bare W(110) against amorphous Si3N4 having 4.3 NH2 and 4.3 NH sites per nm², initial uptake of MoCl5 after the inhibitor benzotriazole (100 Pa; a full layer wherever it stays), precursor at 10 Pa by transition-state theory on optB88-vdW//r²SCAN+rVV10 (no better than guessing on published processes) (remark: r2SCAN+rVV10 missed its lab check on sticking probabilities; first steps on ideal surfaces, not a film's selectivity; one patch of a glass that a learned potential made; the limits are for a further step that takes 1 s or no time; the slab has a lower form; this approach missed its lab check on selectivity; uptake on Si3N4 is rough; uptake on W(110) may be too high) => minimum log10 ratio of the uptake rate on W(110) to that on Si3N4 at 250 °C 9.8, minimum log10 ratio of the uptake rate on W(110) to that on Si3N4 at 400 °C 8.9, minimum log10 ratio of the uptake rate on W(110) to that on Si3N4 at 550 °C 8.4, upper limit of the common logarithm of the uptake rate on W(110) divided by that on Si3N4, 250 °C 22.8, upper limit of the common logarithm of the uptake rate on W(110) divided by that on Si3N4, 400 °C 19.0, upper limit of the common logarithm of the uptake rate on W(110) divided by that on Si3N4, 550 °C 16.6